crystal, space group, functional, result
strontium palladium phosphide (SrPd2P4), "I4/mmm, No. 139", PBEsol+DMFT, largest long-lived d-shell local moment in the paramagnetic state 0.019 μ_B; maximum instantaneous local moment of a d shell 0.717 μ_B; mass enhancement m*/m 1.017
In4P3Sb, R3m, PBEsol, lowest optical-branch frequency at the BZ center (negative for an imaginary mode) 30.62 1/cm